{"compound": "imidazole adsorbed on W(110), with half a layer of O in threefold hollows (2×1)", "system": "coverage 0.88 per nm², intact", "method": "r2SCAN+rVV10", "remark": "at best metastable, as a reacted form is lower in r2SCAN+rVV10", "shortest N(adsorbate)-W(surface) bond length [Å]": 2.25, "maximum change in C–N bond length upon adsorption [Å]": -0.019}